Simulation summary

C5H4I2OS2 in C2/c | SevenNet-0+D3(BJ) (machine-learned potential) | bulk modulus: 16 GPa